Task: estimate the MACE-MPA-0+D3(BJ) (machine-learned potential) result for HgInTeI (space group P3m1) (+0.8% biaxial strain in the (0001) plane).
Answer: energy relative to the unstrained structure 0.614 meV atom⁻¹ and average in-plane stress (tensile positive) 0.341 GPa

Task: estimate the rev-vdW-DF2 result for Hf3SnSe7Te (space group #156) (+2.4% biaxial strain parallel to (0001)).
Answer: energy relative to the unstrained structure 10.53 meV atom⁻¹ and average in-plane stress (tensile positive) 2.709 GPa

Task: estimate the DFT-PBEsol result for hexagonal-diamond Ge (+4.5% biaxial strain parallel to (11-20)).
Answer: energy relative to the unstrained structure 41.40 meV atom⁻¹ and average in-plane stress (tensile positive) 6.025 GPa

Q: What does PET-OMat-S+D3(BJ) (machine-learned potential) give for C2Cl4N3P (space group Cmcm) (-3% uniaxial strain along [001], other dimensions held)?
A: The energy relative to the unstrained structure is 1.683 meV atom⁻¹ and the uniaxial normal stress (compression negative) is -1.051 GPa.

Task: estimate the GFN1-xTB (tight binding) result for InGa4AlP6 (space group Pmm2) (+2% uniaxial strain along [001]).
Answer: energy relative to the unstrained structure 1.958 meV atom⁻¹ and uniaxial normal stress (compression negative) 1.410 GPa

Task: estimate the MACE-MPA-0 (machine-learned potential) result for Ta2Mn3Al (space group P4/mmm) (-1.2% biaxial strain in the (110) plane).
Answer: energy relative to the unstrained structure 4.878 meV atom⁻¹ and average in-plane stress (tensile positive) -4.824 GPa

Task: estimate the MACE-MPA-0 (machine-learned potential) result for NpCo2 intermetallic (space group #227) (+1.5% biaxial strain parallel to (001)).
Answer: energy relative to the unstrained structure 1.480 meV atom⁻¹ and average in-plane stress (tensile positive) 1.051 GPa

Q: What does DFT-PBEsol give for TiNi5Cu2 intermetallic (space group #139) (-1.6% biaxial strain parallel to (001))?
A: The energy relative to the unstrained structure is 3.837 meV atom⁻¹ and the average in-plane stress (tensile positive) is -3.389 GPa.

Q: What does DFT-PBEsol give for calcium palladium oxide (CaPd4O8) (space group #166) (+3% biaxial strain parallel to (0001))?
A: The energy relative to the unstrained structure is 17.24 meV atom⁻¹ and the average in-plane stress (tensile positive) is 6.447 GPa.

Task: estimate the PET-OMat-S (machine-learned potential) result for V4Mn5 intermetallic (space group #139) (+4.5% [001]/[100] shear strain).
Answer: energy relative to the unstrained structure 6.818 meV atom⁻¹ and shear stress 4.147 GPa

Task: estimate the DFT-r2SCAN result for V3Ta5 (space group P4/mmm) (-1% biaxial strain in the (001) plane) (remark: doubtful).
Answer: energy relative to the unstrained structure 2.763 meV atom⁻¹

Task: estimate the rigid-ion Morse (force field) result for cubic SrTiO3 (space group #221) (+1.5% [001]/[110] shear strain).
Answer: energy relative to the unstrained structure 1.067 meV atom⁻¹ and shear stress 1.889 GPa

Task: estimate the DFT-r2SCAN result for VPd7 (space group I4/mmm) (+1% biaxial strain in the (110) plane).
Answer: energy relative to the unstrained structure 3.025 meV atom⁻¹ and average in-plane stress (tensile positive) 3.224 GPa

Task: estimate the MACE-MPA-0 (machine-learned potential) result for hafnium zirconium oxide (HfZrO4) (space group #88) (+1% biaxial strain in (001), no Poisson relaxation).
Answer: energy relative to the unstrained structure 3.978 meV atom⁻¹ and average in-plane stress (tensile positive) 5.419 GPa

Q: What does DFT-r2SCAN give for CsTaAs2O8 (space group C2/m) (-1% biaxial strain in the (010) plane)?
A: The energy relative to the unstrained structure is 0.768 meV atom⁻¹ and the average in-plane stress (tensile positive) is -0.446 GPa.

Task: estimate the MACE-MPA-0 (machine-learned potential) result for Na2CuSbS4 (space group #38) (+1.5% biaxial strain parallel to (001)) (remark: doubtful: it relaxed to a cell whose proportions differ from the given one's by over 8%).
Answer: energy relative to the unstrained structure 1.034 meV atom⁻¹ and average in-plane stress (tensile positive) 0.454 GPa